formula	method	remark	result
TiGe2 on top of H-terminated diamond(001)	r²SCAN	-	interface energy per unit area 1.48 J/m²
ScSi(010) [Cmcm] contact to WS2(0001) [P63/mmc]	r2SCAN+rVV10 with HSE06 band edges	this method failed a lab check: a barrier's change between two metals on one substrate	barrier height Φ_Bn 0.39 eV; barrier height Φ_Bp 1.12 eV